Calculations on the etch step (*Si)2SiBr2 + HBr(g) → (*Si)SiBr3 + *SiH (HBr breaking the Si-Si back bond; once the site has reacted with 1 HBr) on H-terminated Si(100)-(2×1) (one H per dimer atom) (1.18 nm² cell) with rev-vdW-DF2//r²SCAN+rVV10 (remark: not checked against measurements) yield an adsorption energy of the pre-reaction complex (negative if exothermic) of -0.20 eV and an E(product) − E(separated reactants) of -0.54 eV.